Calculated properties

* AlMe2Cl adsorbed on amorphous Ta2O5 with 4.7 OH per nm², molecular adsorption, coverage 0.79 nm⁻²: rev-vdW-DF2//r2SCAN+rVV10 (remark: not checked against measurements; one small patch, and a learned potential made the glass; counts from the monomer, though the vapour can be largely dimers; the surface is metastable, as it has a lower form) adsorption energy (negative if bound) -1.86 eV
* electron-impact cracking of SnBr3I gas to SnBr3⁺ + I + 2e⁻: CCSD(T)//ωB97X-D3(BJ) (remark: not checked against measurements) thermochemical threshold energy at 0 K 10.57 eV
* polar orthorhombic Hf0.5Zr0.5O2 with Ce substituting for 6.25% of the cations, coherently strained (001) film, -3% biaxial, disorder represented by one Hf15Zr15Ce2O64 quasirandom cell, single ferroelectric domain, 1-axis long, 3-axis parallel to the fluorite-referenced polarization: r2SCAN+rVV10 (remark: not checked against measurements) piezoelectric constant e31 -0.60 C/m², piezoelectric constant e32 -1.83 C/m², piezoelectric constant e15 0.06 C/m², piezoelectric constant e24 0.89 C/m²
* reaction Fe(CO)(NO)2(g) + e⁻ → Fe(NO)2⁺(g) + CO(g) + 2e⁻: B2GP-PLYP-D3(BJ)//ωB97X-D3(BJ) (remark: not checked against measurements) thermochemical threshold energy at 0 K 8.83 eV
* non-crystalline In–Ga–Zn oxide with [In]:[Ga]:[Zn] = 3:1:2, In atom (bonded to 5 O; 3.09 Å from the defect) at an O vacancy (charge 0; the missing O was bonded to 3 In and 1 Zn; nearest metals Zn at 1.6 Å, In at 1.9 Å, In at 2.5 Å, In at 2.9 Å and In at 3.1 Å): LAK on r2SCAN geometries (remark: such values missed their lab check, which had only other elements; a learned potential made the glass; it may ionize in a larger cell) quadrupole coupling C_Q of ¹¹⁵In 283 MHz
* bare copper(111), reaction TiBr4 → TiBr3* + Br*, simulation cell cross-section 0.88 nm²: optB88-vdW//r2SCAN+rVV10 (remark: not checked against measurements) reaction energy (from the separated reactants to the adsorbed products) -1.38 eV
* dissociation of CuI2 into CuI and I in the gas phase: r2SCAN-D4//ωB97X-D3(BJ) (remark: not checked against measurements; the double hybrid and the other functionals disagree) bond dissociation energy at 0 K 2.35 eV
* InGaZnO4 in a low-density amorphous state at 4.75 g/cm³, O atom (of a hydroxyl; neighbours In at 2.23 Å (which has 5 O), In at 2.26 Å (5 O), Zn at 2.37 Å (4 O); H at 0.966 Å; 0.97 Å from the defect) at interstitial H (charge +1; as a hydroxyl; nearest metals In at 2.7 Å, In at 2.8 Å, Zn at 2.9 Å, In at 3.2 Å and In at 3.6 Å), broadening of 1 eV, energy axis shifted so the ZnO peak matches experiment: r2SCAN with a full core hole (remark: such values missed their lab check; a learned potential made the glass; includes a lasting rearrangement of the glass) onset of the O K-edge absorption (where the cross-section reaches 0.25 Mb) 532.98 eV, centroid of the O K-edge absorption (over 528 to 548 eV) 538.74 eV, peak energy of the O K-edge absorption (1st of 3 peaks) 534.6 eV, peak energy of the O K-edge absorption (2nd of 3 peaks) 538.9 eV, peak energy of the O K-edge absorption (3rd of 3 peaks) 541.3 eV
* F-terminated amorphous HfO2 (6.7 F nm⁻²), inhibitor layer of butanethiol (bound by BuSH + F* → C4H9S* + HF), simulation cell cross-section 1.19 nm²: rev-vdW-DF2//r2SCAN+rVV10 (remark: r2SCAN+rVV10 missed its lab check on layers' densities and losses; one patch of a glass that a learned potential made; sensitive to the site; the full layer is unfavourable at 200 °C and 100 Pa; the slab has a lower form; this layer may not form) reaction energy per added molecule (from 3.3 to 4.2 per nm²) 0.66 eV, reaction energy per added molecule (from 4.2 to 5 per nm²) 1.22 eV
* an isolated pair of neutral B and Pd atoms, lowest electronic state found, head-on collision, by centre-of-mass energy: scalar-relativistic LDA (remark: not checked against measurements) distance of closest approach (at 1000 eV) 0.3843 Å, distance of closest approach (at 3000 eV) 0.2447 Å
* cubic C (carbon) [Fd-3m, no. 227], hydrogen interstitial, charge 0, 1 unpaired e⁻, defect conc. 1E20/cm³: HSE06 (partly with r2SCAN force constants) + T-matrix and Boltzmann transport (remark: the same calculation in r2SCAN missed its lab check; leaves out scattering by the defect's spin or reorientation; from a small supercell, whose images affect the defect strongly) lattice thermal conductivity at 300 K (free paths limited by boundaries to 20 nm) 69.8 W/(m K), lattice thermal conductivity at 300 K (free paths limited by boundaries to 100 nm) 225 W/(m K), lattice thermal conductivity at 300 K (free paths limited by boundaries to 1000 nm) 630 W/(m K)
* amorphous Al2O3 with 7.2 OH/nm², reaction [C2H3O2]* + Mo(C6H6)2 → [C2H3O2]Mo(C6H6)* + C6H6 at a full inhibitor layer of acetic acid (bound by AcOH + OH* → C2H3O2* + H2O; 5.4 per nm²), simulation cell cross-section 1.11 nm²: HSE06-D3(BJ)//r2SCAN+rVV10 (remark: not checked against measurements; a structure isn't fully relaxed; one patch of a glass that a learned potential made; the reference layer relaxed to a lower form; the slab has a lower form) reaction energy (from the separated reactants to the separated products) 1.50 eV